DFT results

With RPBE, we obtain for In lattice diffusion in bcc Mo (remark: the same calculation in r2SCAN missed its lab check) a Qd, including any defect formation of 3.66 eV.

Calculations on the Al-Si pair (Al_Ga–Si_Ga) in GaN (charge +1, Cs symmetry, local vibrational mode: the 7th highest of 9 found about its light atoms, in a phonon gap) with r2SCAN (remark: further local modes may be missing) yield a polar angle θ of the displacement relative to c (defect Si) of 55 degrees.

With HSE06, we obtain for Rh on Si's site in 3C-SiC [F-43m] (3C polytype, charge 0, spin 1/2, about C3v symmetry, nucleus: Si with 4 C at 1.86 to 1.89 Å, 3.1 Å from the atom with the most spin, mean of 3 alike) (remark: the isotropic part lacks core polarization) a ²⁹Si isotropic hyperfine coupling constant of 13.5 MHz and an anisotropic ²⁹Si hyperfine constant b (A∥ = a + 2b) of -0.38 MHz.

With HSE06, we obtain for Cr on Zn's site in wurtzite ZnO [P63mc] (charge +1, spin 3/2, about Cs symmetry, nucleus: O with 1 Cr at 1.91 Å and 3 Zn at 1.99 to 2.04 Å, 1.91 Å from the atom with the most spin, mean of 2 alike) an isotropic hyperfine parameter a for ¹⁷O of -8.87 MHz, an anisotropic ¹⁷O hyperfine coupling constant b (A∥ = a + 2b) of -2.51 MHz, an electric quadrupole interaction constant eQV_zz/h of O-17 of 1.15 MHz, a quadrupolar asymmetry parameter ηQ of 0.82, a Voronoi spin population of the atom of 0.052 electrons and a local s-channel spin population (PAW-sphere projection) of 0.003 electrons.

With r2SCAN+rVV10, we obtain for the etch step *PH2 + *PH → *P + PH3(g) (PH3 forming from PH2 and a neighbouring PH; once the site has reacted with 3 HBr) on clean InP(110) (surface unit cell of 1.47 nm²) (remark: the reference surface relaxed to a lower form; the saddle covers only a later part of the step) a phosphorus-hydrogen distance in the transition-state geometry, for the bond that forms of 1.72 Å, an interatomic P-H distance in the activated complex (bond cleaved by the reaction) of 1.76 Å, a P-In interatomic distance at the saddle point, shorter of two bonds the reaction breaks of 2.58 Å, a P-In distance at the transition state, a bond that the reaction breaks, longer of two of 5.15 Å and a lower bound on the imaginary frequency of the transition state of 768 cm-1.

Calculations on interstitial Fe in monoclinic HfO2 [#14] (charge state +2, 2 unpaired electrons) with PBEsol (partly with r2SCAN force constants) + T-matrix (remark: not checked against measurements; the defect's scattering is probably a little low; a charged defect's resonance can depend on the cell's size; leaves out scattering by the defect's spin or reorientation; the host's anharmonic force constants fit less well than usual; sensitive to a small gap between the defect's levels) yield a lowest resonant phonon-scattering frequency, sharp or broad, from the scattering phase shifts of 4.6 THz.

With DD-r2SCAN + one-dimensional multiphonon theory with HSE06 coupling, we obtain for an Os substitutional on Ga in AsGa (net magnetization 1 μB (q = 0), 2 μB (q = -1)) (remark: the spin is unsure; other routes probably dominate; such values missed their lab check badly, and real capture can be far faster) an electron-capture cross section of the 0 charge state at 300 K, direct multiphonon process of 1.6e-19 cm².

With r2SCAN, we obtain for Zn interstitial near the amorphous HfO2/amorphous InGaZn4O7 interface (0.5 Å into the amorphous HfO2 from interface 2, bonded to 5 O at charge +2) (remark: one site in one model; shallow levels aren't counted) a stable charge state across the a-InGaZn4O7 band gap of 2 e.

Calculations on Zn on Al's site next to Zn on Al's site in α-Al2O3 [R-3c] (in its lowest form at each charge) with HSE06 (remark: not checked against measurements) yield a charge-state -1 relaxation volume, Fermi level pinned to the valence band edge of 10.0 Å3 and a relaxation volume in charge state -1 with the Fermi level at the conduction band minimum of 1.8 Å3.

Calculations on rupture of the B-O bond between BF3 and OSiH3 in the monoanionic borosilicate glass cluster by H2O in water (microsolvated by 3 additional waters, in pure water, direct adduct-free channel) with r2SCAN-D4/SMD//B3LYP-D4 (remark: this method missed its lab check) yield a relative Gibbs energy of the pre-reactive complex (25 °C, separated reactants as zero) of 9.2 kJ/mol, a Gibbs energy of the transition state relative to the separated reactants (B-O forms and B-O breaks, 25 °C) of 147.1 kJ/mol and a ΔG of the product complex vs. separated reactants (25 °C) of 19.3 kJ/mol.

Calculations on a freestanding (101)-oriented tetragonal Hf0.5Zr0.5O2 (P42/nmc) thin film with a thickness of 6 cation layers (indexed on a 3.6 × 3.6 × 5.2 Å cell, Hf and Zr in alternate planes, bare, doped with 2 N for O and 1 O vacancy per 45 Å² cell, dopants in the middle layers) with r2SCAN+rVV10 (remark: not checked against measurements; the doped film is only metastable) yield a layer-resolved mean bond-vector change on doping, cation layer 1 from either surface, face-averaged of 0.19 Å, a layer-resolved mean bond-vector change on doping, cation layer 2 from either surface, face-averaged of 0.27 Å and a layer-resolved mean bond-vector change on doping, cation layer 3 from either surface, face-averaged of 0.17 Å.

With r2SCAN, we obtain for interstitial Cl in O2Ru [#136] (minimum-energy configuration, Cl_O plus kicked-out O, Cl coordination 3 Ru + 8 O, off-lattice host O) (remark: run without spin, though r2SCAN would give the crystal moments) a Bader charge on Cl of -0.39 e and a Bader atomic volume of chlorine of 15.7 Å3.